Simulation summary

AM05 run on NiPdTaTe3, neutral tantalum monovacancy (V(Ta)) in a sheet, 36-site supercell finished: mean density of states in a window of roughly ±0.4 eV centred on EF = 0.592 states/eV per atom
BEEF-vdW run on Ga4Zn7Ag [P-3m1], substitutional magnesium impurity at the silver site (Mg(Ag)), 1/4 substitution finished: mean density of states in a window of roughly ±0.4 eV centred on EF = 0.275 states/eV per atom
r2SCAN+SOC run on TiPdGe [P-62m], Pb substituting for Ge (next to 6 Pd and 3 Ti), 16.7% Pb (remark: doubtful: the average over energy may be far from the value at the Fermi level itself, and can even change the other way) finished: mean density of states in a window of roughly ±0.4 eV centred on EF = 0.593 states/eV per atom
PBEsol run on GaAlAuCuTa8 [P422] finished: mean density of states in a window of roughly ±0.4 eV centred on EF = 0.682 states/eV per atom, formation energy referenced to the P422 phases of Ta8CuAuGa2 and Ta8CuAuAl2 = 10.71 meV atom⁻¹
r2SCAN run on V9Te8 [P1] finished: mean density of states in a window of roughly ±0.4 eV centred on EF = 0.612 states/eV per atom
r2SCAN+SOC run on La2Sc2Bi2P [I4/mmm], neutral La vacancy, 35-atom cell finished: mean density of states in a window of roughly ±0.4 eV centred on EF = 0.763 states/eV per atom
r2SCAN run on BiLa3O [R-3m] finished: mean density of states in a window of roughly ±0.4 eV centred on EF = 1.031 states/eV per atom
N12 run on Ti2WC2Si [P3m1] finished: mean density of states in a window of roughly ±0.4 eV centred on EF = 0.408 states/eV per atom
r2SCAN run on Ir5Sc2P2 [P4/mmm] finished: mean density of states in a window of roughly ±0.4 eV centred on EF = 0.337 states/eV per atom
mTASK run on V5Se4 [I4/m], substitutional silicon impurity at the vanadium site (Si(V)) (12-fold site), Si doping level: 6.67% finished: mean density of states in a window of roughly ±0.4 eV centred on EF = 0.445 states/eV per atom
HSE06 run on GaTa2C MAX phase [P6_3/mmc], substitutional germanium impurity at the gallium site (Ge(Ga)), 1/8 substitution finished: mean density of states in a window of roughly ±0.4 eV centred on EF = 0.298 states/eV per atom
LDA run on ZrY2P3 [I4/mmm], neutral interstitial zirconium (Zr(i)), 30-site supercell (remark: doubtful: the average over energy may be far from the value at the Fermi level itself, and can even change the other way) finished: mean density of states in a window of roughly ±0.4 eV centred on EF = 0.327 states/eV per atom
r2SCAN+rVV10 run on Pd5YMg2 [I4/mmm] finished: mean density of states in a window of roughly ±0.4 eV centred on EF = 0.315 states/eV per atom
HSE06 run on La2Au4AgGe3 [P-4m2], neutral Ge-on-Au antisite (site 2 of 3), 30-atom cell finished: mean density of states in a window of roughly ±0.4 eV centred on EF = 0.324 states/eV per atom
MS1 run on Al3Pt12Ta [P4/mmm], neutral platinum antisite on the aluminum site (Pt(Al)) (site 2 of 2), 32-site supercell finished: mean density of states in a window of roughly ±0.4 eV centred on EF = 0.555 states/eV per atom
r2SCAN run on BaCo6As4 [I4/mmm], Sb substituting for As (4-fold site), 1 in 16 finished: mean density of states in a window of roughly ±0.4 eV centred on EF = 0.632 states/eV per atom
SOGGA run on Ni5Pu [P6/mmm], substitutional gold impurity at the nickel site (Au(Ni)) (6-fold site), 1/30 substitution finished: mean density of states in a window of roughly ±0.4 eV centred on EF = 1.910 states/eV per atom, spin polarization near EF = 71.57 %, total spin magnetic moment of the cell = 18.84 μ_B, maximum local spin moment = 4.802 μ_B
PBEsol run on Mn2FePd3Ni3 [R32] (remark: not the ground state) finished: mean density of states in a window of roughly ±0.4 eV centred on EF = 1.103 states/eV per atom, spin polarization near EF = 0.18 %, maximum local spin moment = 3.374 μ_B, formation energy referenced to the P-6m2 phases of FePdNi and MnPdNi = -5.942 meV atom⁻¹
MVS run on Ta2WCN2 [P1] finished: mean density of states in a window of roughly ±0.4 eV centred on EF = 0.124 states/eV per atom
PBEsol run on Al2NbHf5C4 [P3m1], neutral aluminum monovacancy (V(Al)) (next to 6 Al, 3 Hf and 3 Nb), 36-site supercell finished: mean density of states in a window of roughly ±0.4 eV centred on EF = 0.359 states/eV per atom
MS-PBEl run on Cu2Sb-type manganese aluminum germanide [P4/nmm], substitutional vanadium impurity at the manganese site, 1/8 substitution finished: mean density of states in a window of roughly ±0.4 eV centred on EF = 0.282 states/eV per atom, spin polarization near EF = 17.65 %, total spin magnetic moment of the cell = 16.57 μ_B, maximum local spin moment = 2.390 μ_B
PBEsol run on HfCrCN [P4/mmm], substitutional titanium impurity at the hafnium site (Ti(Hf)), 1/8 substitution finished: mean density of states in a window of roughly ±0.4 eV centred on EF = 0.402 states/eV per atom, total spin magnetic moment of the cell = 0.000 μ_B, maximum local spin moment = 2.126 μ_B
r2SCAN run on WO2 [Fm-3m], Sc substituting for W, 1 in 8 finished: mean density of states in a window of roughly ±0.4 eV centred on EF = 1.072 states/eV per atom
mBEEF run on ordered NbW0.5Mo0.5Se4 [P-6m2], substitutional tantalum impurity at the niobium site (Ta(Nb)), 1/6 substitution finished: mean density of states in a window of roughly ±0.4 eV centred on EF = 0.393 states/eV per atom